Relaxed structures from a DFT study of the aqueous cleavage of the B-O bond of B(OH)F-OSi(OH)3 (a cluster model of borosilicate glass) by F⁻ with NH4⁺; 3 further explicit waters, its parts already together

They can include metastable forms and fragments. Learned potentials proposed many of the starting structures.

The reactants' complex (1 B, 2 F, 14 H, 1 N, 8 O and 1 Si atoms, singlet), relaxed in B3LYP-D4 in a continuum of water:
27
pbc="F F F"
O 0.57 -0.267 1.717
Si 1.189 -1.479 0.82
O 0.384 -2.881 0.887
O 2.677 -1.828 1.402
O 1.272 -0.99 -0.738
B 1.221 -0.049 -1.708
O 0.1 0.456 -2.258
F 2.4 0.416 -2.199
F -1.692 0.673 1.114
N -0.488 2.72 -0.087
O -1.704 -3.149 -0.746
O 1.974 2.095 1.191
O -2.119 -0.487 -1.118
H -0.356 0.089 1.5
H -0.408 -3.015 0.293
H 3.291 -1.098 1.571
H -0.745 0.088 -1.874
H 0.465 2.686 0.335
H -0.42 2.507 -1.089
H -0.902 3.648 0.042
H -1.07 1.975 0.386
H -1.954 -2.203 -0.905
H -2.474 -3.548 -0.314
H 2.235 2.593 1.98
H 1.553 1.274 1.53
H -2.046 -0.036 -0.223
H -2.954 -0.189 -1.51

The products' complex (1 B, 2 F, 14 H, 1 N, 8 O and 1 Si atoms, singlet), relaxed in B3LYP-D4 in a continuum of water:
27
pbc="F F F"
O -1.117 -0.652 -2.323
Si -1.649 -0.999 -0.803
O -3.119 -1.689 -1.017
O -1.755 0.366 0.088
O -0.596 -2.047 -0.15
B 0.489 -0.481 2.768
O 1.148 -0.956 1.552
F -0.168 -1.56 3.444
F 1.449 0.046 3.687
N 1.883 0.975 -0.411
O 1.629 -0.579 -2.783
O -0.418 2.624 -0.831
O -0.464 0.535 2.357
H -1.661 -0.101 -2.906
H -3.671 -1.852 -0.237
H -1.295 0.404 0.985
H 1.879 -1.559 1.753
H 1.922 0.433 -1.302
H 1.664 0.319 0.371
H 1.821 -0.108 -3.608
H 1.126 1.686 -0.495
H 2.781 1.436 -0.239
H 0.648 -0.615 -2.73
H -1.011 1.896 -0.537
H -0.582 3.348 -0.207
H -1.022 0.824 3.093
H 0.092 -1.693 0.48

An intermediate (1 B, 2 F, 14 H, 1 N, 8 O and 1 Si atoms, singlet), relaxed in B3LYP-D4 in a continuum of water:
27
pbc="F F F"
O -2.55 -0.411 0.219
Si -1.485 0.012 1.387
O -0.965 1.541 1.101
O -2.312 0.074 2.807
O -0.223 -0.983 1.489
B 0.36 -2.139 0.863
O 0.856 -1.8 -0.481
F -0.587 -3.211 0.764
F 1.443 -2.611 1.669
N -0.136 1.732 -1.668
O 2.217 0.54 -0.62
O 1.622 1.949 1.656
O -1.145 -0.903 -2.08
H -2.171 -0.62 -0.669
H -0.033 1.758 1.383
H -2.657 -0.757 3.166
H 1.335 -2.545 -0.874
H -0.598 0.907 -2.096
H -0.602 1.932 -0.764
H -0.179 2.542 -2.292
H 0.849 1.468 -1.458
H 3.109 0.412 -0.973
H 1.804 -0.363 -0.565
H 1.921 2.865 1.554
H 1.959 1.473 0.858
H -1.446 -1.519 -2.764
H -0.388 -1.342 -1.613

An intermediate (1 B, 2 F, 14 H, 1 N, 8 O and 1 Si atoms, singlet), relaxed in B3LYP-D4 in a continuum of water:
27
pbc="F F F"
O 2.704 0.517 -0.081
Si 1.591 -0.301 -0.971
O 2.448 -1.415 -1.83
O 0.639 0.659 -1.773
O 0.648 -1.192 0.149
B 1.021 -1.572 1.586
O 0.732 -0.508 2.507
F 0.241 -2.691 1.911
F 2.393 -1.91 1.556
N -0.763 2.421 -0.289
O -1.804 0.03 -2.555
O -1.805 -1.133 -0.125
O -1.627 0.735 1.853
H 3.323 -0.005 0.452
H 1.958 -2.049 -2.374
H -1.803 -0.605 -3.286
H 1.381 0.208 2.447
H -0.191 3.213 0.018
H -1.116 1.903 0.544
H -1.559 2.778 -0.828
H -0.182 1.757 -0.895
H -1.963 -0.72 -1.017
H -0.84 0.24 -2.375
H -2.016 -0.445 0.549
H -0.431 -1.183 0.002
H -0.807 0.304 2.205
H -2.171 0.963 2.62
